Simulation summary

Crystal, Space group, System, Functional, Remark, Result
bare β-Si3N4(0001), -, "surface Si atom (bonded to 3 N, and to C of the adsorbate; 0.3 Å below the adsorbate-free surface's top heavy atom) beside reacted hexafluoroacetylacetone (enol) (split into C5HF6O2 (on N and Si) and H (on N)), coverage 0.67 per nm²", HSE06 ΔSCF on r2SCAN+rVV10 geometries, "its lab check passed, but had no case like this; the surface is metastable, as it has a lower form; other products may be lower", "Si 2p3/2 core ionization energy (relative to the vacuum level of the surface with no adsorbate, calibrated using one experimental peak) 107.19 eV; Si 2p3/2 BE shift from the substrate signal 0.38 eV"
"In-Ga-Zn oxide (amorphous, 1:2:1 metal atomic ratio)", -, "O atom (neighbours Ga at 1.80 Å (which has 4 O), Zn at 1.96 Å (4 O), In at 2.13 Å (5 O); 3.04 Å from the defect) at interstitial H (charge -1; as H on metal; nearest metals In at 1.7 Å, Ga at 2.5 Å, Ga at 3.1 Å, Ga at 3.1 Å and In at 3.2 Å)", r2SCAN, "not checked against measurements; a learned potential made the glass; usually not the lowest form at this charge; without the cell's charged background, about 0.2 eV higher per unit of positive charge; with the core hole its sign may differ", initial-state O 1s core-level binding energy shift relative to the O average in the defect-free film -0.37 eV; initial-state ΔBE(O 1s) vs. the same atom without the defect -0.49 eV
"In-Ga-Zn oxide (amorphous, 2:3:1 metal atomic ratio)", -, "O atom (bonded to 2 Ga and 1 Zn; 2.66 Å from the defect) at an O vacancy with one H 2.0 Å away (charge -1; as H on metal; the missing O was bonded to 1 In and 2 Ga; the metals nearest to the vacant site are In at 1.5 Å, Ga at 2.0 Å, Ga at 2.6 Å, Zn at 3.3 Å and Ga at 3.4 Å)", r2SCAN, "not checked against measurements; a learned potential made the glass; it may ionize in a larger cell; metals trap two of the electrons, and in HSE06 such forms are almost never as stable as charge +1; without the cell's charged background, about 0.2 eV higher per unit of positive charge; with the core hole its sign may differ", initial-state O 1s core-level binding energy shift relative to the O average in the defect-free film -0.38 eV; initial-state ΔBE(O 1s) vs. the same atom without the defect 0.18 eV
(0001) surface of AlN with three fluorine atoms for every four outermost aluminum atoms, -, "surface Al atom (bonded to 3 N; 2.1 Å below the adsorbate-free surface's top heavy atom) beside intact adsorbed GaMe3, coverage 1.00 per nm²", r2SCAN+rVV10, "the slab has an unscreened polarization field; at best metastable, as a reacted form is lower; a bond of the surface opens", smallest bonded Al–N distance 1.82 Å; longest Al–N bond length 1.83 Å
the reaction Ni(CH2CHCH2)(Cp)* → Ni(cyclo[CCHCHCHCH])(CH2CHCH2)* + H* on Ni(111), -, -, harmonic transition-state theory on r2SCAN+rVV10//rev-vdW-DF2, "the same calculation in rev-vdW-DF2 missed its lab check on barriers; an adsorbate's ring lies on the surface, and has nearly left its metal", "log10 of the reverse rate constant in s⁻¹ at 300 °C, per site at unit coverages -6.6"
TiN(001)/amorphous HfO2/TiN(001), -, Ti atom (bonded to 1 H at 1.76 Å and 5 N at 2.03 to 2.15 Å; bonded to the added H; in the electrode's outer plane) at interstitial H (1.6 Å into the amorphous HfO2 from the electrode's outer plane) in a stack, LAK ΔSCF on r2SCAN geometries, "atoms' shifts narrowly missed their lab check; one small model of the interface; the stack has a lower, rebuilt form; includes a wider rearrangement of the stack; atoms move off their sites", defect-induced shift in the Ti 2p binding energy of the same atom -0.26 eV
otherwise H-covered Ge(110), -, "band of the symmetric stretch of H bonded to B and Ge (one mode per cell) at the reacting site after the step B2H6(g) → BH3* + BH3(g) (at two bonded surface atoms (bare Ge and bare Ge)), 1.4 nm² cell", r2SCAN+rVV10, the product may have lower forms, harmonic vibrational frequency 1579 cm^-1; harmonic wavenumber after deuteration (H → D) 1143 cm^-1
gaseous GaMe2(SH), -, name: dimethyl(sulfanyl)gallium, binary-encounter-Bethe (BEB) theory on G0W0 levels//ωB97X-D3(BJ), not checked against measurements, total ionisation cross section σ_ion for 70 eV electrons 13.9 Å²; total ionisation cross section σ_ion for 100 eV electrons 13.3 Å²; total ionisation cross section σ_ion for 200 eV electrons 10.5 Å²; total ionisation cross section σ_ion for 500 eV electrons 6.27 Å²; total ionisation cross section σ_ion for 1000 eV electrons 3.87 Å²
β-Ga2O3, -, "P replacing O, charge -1, at a 3-fold site of O, Cs symmetry, atom: the defect's P, with 5 Ga as neighbours", HSE06 at r2SCAN's lattice, -, highest single-atom vibrational wavenumber with all other atoms frozen 474 cm^-1
cubic In2O3, -, "W replacing In next to Ga replacing In, charge +3, on the In site with 6 O at 2.13 to 2.23 Å, atom: O with 1 Ga at 2.05 Å, 1 W at 2.10 Å, 2 In at 2.30 to 2.35 Å and 1 O at 2.56 Å, 2.1 Å from the defect", PBEsol ΔSCF on r2SCAN geometries, such values missed their lab check, ΔE_B(O 1s) relative to the perfect crystal 1.32 eV
dissociation of adsorbed CHC(CH)N into adsorbed CHCCH and N on the Co/Si-terminated CoSi2(110) surface, -, -, harmonic transition-state theory on optB88-vdW//rev-vdW-DF2, the same calculation in rev-vdW-DF2 missed its lab check on barriers; the surface itself rearranges, "decadic logarithm of the forward rate coefficient in s⁻¹ at 200 °C -4.2; decadic logarithm of the forward rate coefficient in s⁻¹ at 300 °C -1.1; decadic logarithm of the forward rate coefficient in s⁻¹ at 400 °C 1.0; log10 of the reverse rate constant in s⁻¹ at 300 °C, per site at unit coverages 9.1"
Ti2AlC, P63/mmc, Cr replacing Ti, RPBE on r2SCAN geometries, not checked against measurements, solution energy of Cr relative to bulk Cr and bulk Ti 1.22 eV
α-cristobalite SiO2(101) with 4.9 single silanols per nm², -, "surface O atom (bonded to H and Si, and to Zr of the adsorbate; level with the adsorbate-free surface's top heavy atom) beside reacted Zr(OiPr)4 (turned into C12H29O4Zr (with H from the slab, on O)), coverage 0.61 per nm²", r2SCAN ΔSCF on r2SCAN+rVV10 geometries, "its lab check passed, but had no case like this; other products may be lower", "O 1s core ionization energy (relative to the vacuum level of the surface with no adsorbate, calibrated using one experimental peak) 538.87 eV; O 1s BE shift from the substrate signal 0.90 eV; O 1s XPS shift due to initial-state effects, measured from the substrate's own peak 0.73 eV; final-state contribution to the O 1s core-level shift relative to the substrate peak 0.17 eV"
amorphous ternary oxide containing indium and gallium in a mole ratio of 2 to 1, -, "Ga atom (neighbours O at 1.90, 1.90, 1.90 and 1.95 Å; H at 1.72 Å; nearest metal Ga at 2.98 Å; 1.72 Å from the defect) at interstitial H (charge -1; as H on metal; nearest metals Ga at 1.7 Å, In at 1.9 Å, In at 2.9 Å, In at 3.2 Å and Ga at 3.6 Å)", r2SCAN, such values missed their lab check; a learned potential made the glass; usually not the lowest form at this charge, ⁷¹Ga quadrupolar coupling constant C_Q 10.9 MHz; quadrupole asymmetry parameter η 0.82
bare anatase TiO2(101), -, "C atom (bonded to 3 F and C) of intact adsorbed CF3COOH, coverage 0.86 per nm²", r2SCAN ΔSCF on r2SCAN+rVV10 geometries, not checked against measurements, C 1s binding energy shift relative to C bonded to 3 F and C in gas-phase CF3COOH -1.07 eV; initial-state C 1s CLS vs. C with 3 F and one C as nearest neighbors in CF3COOH vapor 0.14 eV; ΔBE_final-state(C 1s) vs. C bonded to 3 F and C in CF3COOH(g) -1.21 eV
"clean, 2×1-reconstructed (001) face of silicon", -, "band of the Si-Ge stretch of GeH2 bonded to C and Si (mixed with the motion of the slab's own bonds; rock of GeH2 bonded to C and Si; one mode per cell) at the reacting site after the step GeH3CH3(g) → GeH2CH3* + H* (at the two atoms of one dimer (bare Si and bare Si)), 2.4 nm² cell", PBEsol, "not checked against measurements; the product may have lower forms; less sure, as it couples to atoms that were held; rough, from few k-points", IR intensity per cell summed over both in-plane directions 2.0 km/mol
pristine Ru(0001), -, "band of the symmetric W-F stretch of F bonded to Ru and W (one mode per cell) at the reacting site after the step WF6 → WF5* + F*, 1.0 nm² cell", r2SCAN+rVV10, not checked against measurements; the product may have lower forms, out-of-plane IR intensity per cell 5.2 km/mol
"In-Ga-Zn oxide (amorphous, 1:3:2 metal atomic ratio)", -, "In atom (neighbours O at 2.07, 2.13, 2.16, 2.17 and 2.22 Å; nearest metal Ga at 2.97 Å; 5.39 Å from the defect) at an O vacancy with one H 3.9 Å away (charge 0; as H on metal; the missing O was bonded to 2 Ga and 1 Zn; the metals nearest to the vacant site are Zn at 1.4 Å, Ga at 1.9 Å, Ga at 2.3 Å, Zn at 3.1 Å and Zn at 3.7 Å)", HSE06 on r2SCAN geometries, a learned potential made the glass; this form is never the stable one in HSE06, l = 0 component of the spin population in the atom's PAW augmentation sphere 0.001 electrons; l = 1 projected spin population in the atom's PAW augmentation sphere 0.001 electrons; spin-up minus spin-down d occupation in the atom's PAW sphere 0.001 electrons
polar orthorhombic (Pca21) Hf0.5Zr0.5O2 with C on 3.12% of the anion sites and compensating vacancies on 3.12% of the O sites, -, "stress-free, one quasi-random Hf16Zr16C2O60 cell", r2SCAN+rVV10, -, "average clamped static dielectric constant 24.4; static dielectric constant for E ∥ a (long axis), clamped cell 21.0; static dielectric constant along b at fixed strain 25.5; κ along the polar axis c (static, fixed strain) 26.6"
cubic Y2O3, Ia-3, "Zr on Y's site next to a vacancy of O, in its lowest form at each charge", HSEsol, the spin is unsure; not checked against measurements, "relaxation volume for q = -1, E_F at the VBM 0.2 Å3; charge-state -1 relaxation volume, Fermi level pinned to the conduction band edge -4.1 Å3; (dE_f/dε_∥)_min over orientations, (001) biaxial strain, tension positive, q = -1, E_F = E_VBM -9 meV/%; biaxial strain coefficient of the defect formation energy ((001) plane, tensile positive), highest value over all orientations, charge state -1, Fermi energy at the valence-band edge 5 meV/%; dE_f/dε for uniaxial stress ∥ [110] (ε > 0 in tension, q = -1, E_F = E_VBM, min. over orientations) -30 meV/%; max. dE_f/dε over orientations (uniaxial stress ∥ [110], tensile ε > 0, q = -1, E_F = E_VBM) 34 meV/%"
gaseous c-C6H12, -, name: cyclohexane, binary-encounter-Bethe (BEB) theory on G0W0 levels//ωB97X-D3(BJ), this method missed its lab check, maximum total electron ionization cross section σ_max 17.1 Å²
ZB InP, -, "vacant P site next to Mg replacing In, charge +2, atom: Mg with 3 P at 2.44 Å, part of the defect", HSE06 ΔSCF on r2SCAN geometries, "such values missed their lab check, which had only other elements; one k-point can split like atoms by about 0.3 eV; the frozen core may make Mg's shifts 10 to 20% too large", Mg 2p BE shift referenced to the magnesium-on-indium defect with charge -1 1.37 eV
IrAl, Pm-3m, Ta replacing Al, PBEsol on r2SCAN geometries, not checked against measurements; may not be converged with the cell's size, solution energy of Ta relative to bulk Ta and bulk Al 1.91 eV
interstitial H near the interface of Si3N4 on the polar faces of GaN, -, "3.7 Å into the GaN from interface 1, the Ga face, (0001), of GaN against Si3N4, bonded to 1 N at charge +1, bonded to 2 Ga at charge -1", r2SCAN, one site in one model; its depth differs with its charge; the same calculation in HSE06 missed its lab check, thermodynamic charge transition level ε(+1/-1) referenced to the GaN valence band maximum 2.22 eV